{"compound": "Ni₈Ge₃Si", "space_group": "#187", "method": "MACE-MPA-0 (machine-learned potential)", "ΔEf [eV atom⁻¹]": -0.33}